Calculated properties

* ZrTi [P-3m1, trigonal], (10-10) surface plane, 10.5 Å film: PBEsol work function Φ 3.92 eV
* ZrTi7N4 [Amm2], (010) surface, 7.0 Å film: revPBE work function Φ 2.79 eV
* PtPdSi [F-43m, cubic], (110) surface plane, 10.1 Å film: PBEsol work function Φ 5.13 eV
* Heusler ScCu2In, (110) surface plane, 11.2 Å film: PBEsol work function Φ 4.11 eV
* Ni2MnIn [Fm-3m, cubic], (110) surface plane, 8.4 Å film: PBE work function Φ 4.46 eV
* delafossite CuInO2 [R-3m], (10-10) surface, 6.8 Å film: revPBE+D3(BJ) work function Φ 5.61 eV
* Co2PtNiAl4 [P4/mmm], (110) surface, 8.0 Å film: PBEsol work function Φ 4.97 eV
* NbSi2, (0001) film, about 13 Å thick, with Ta for the outermost Nb: PBE work function Φ 4.21 eV
* TaMoSe4 [C2/m, monoclinic], sheet, 2 layers: r2SCAN+rVV10 work function Φ 5.65 eV
* α-WSi2, (100) surface plane, 4.8 Å film: optB88-vdW work function Φ 4.92 eV; vs expt.: WSi2 (I4/mmm): work function = 4.62 eV
* CoNiAl2 [Cmcm, orthorhombic], (001) surface plane, 8.2 Å film: PBE work function Φ 4.80 eV
* CuRu3 [Pm-3m], (111) surface, 4.3 Å film: vdW-DF-cx work function Φ 5.07 eV
* V2N [I41/amd, tetragonal], (110) surface plane, 4.2 Å film: vdW-DF2 work function Φ 3.52 eV
* HfSeTe, Te-site I in a sheet, 25% I: PBE (remark: doubtful) work function Φ 4.29 eV
* WC-type NbN [P-6m2], (11-20) surface, 8.8 Å film: PBEsol work function Φ 4.16 eV; vs expt.: NbN (phase not stated): work function = 3.92 eV
* RhNiAs [P4/nmm, tetragonal], (001) surface plane, 12.2 Å film: PBEsol work function Φ 4.43 eV
* Si2CGe [P3m1, trigonal], (11-20) surface plane, 5.1 Å film: LDA work function Φ 5.17 eV
* WS2, W-site vanadium in a sheet, 1 in 12: LDA work function Φ 5.90 eV
* Ti2CN [R-3m], (10-10) surface, 4.4 Å film: PBE work function Φ 4.21 eV
* PtPdTe4 [P21/c, monoclinic], (001) surface plane, 13.3 Å film: HSE06 (remark: doubtful) work function Φ 4.63 eV
* CoSbO4 [I-4m2], (100) surface, 5.9 Å film: PBE work function Φ 5.60 eV
* NiAs-type SnCu, (11-20) surface plane, 8.2 Å film: PBE work function Φ 4.47 eV
* Hf2ZrTiN4 [C2/m, monoclinic], (010) surface plane, 4.7 Å film: PBEsol (remark: doubtful: the cell isn't fully relaxed) work function Φ 3.43 eV
* hcp Pd [P63/mmc], (0001) surface, 18.5 Å film: PBE work function Φ 5.30 eV; vs expt.: Pd (Fm-3m): work function = 4.99 eV (Richardson value, thermionic emission)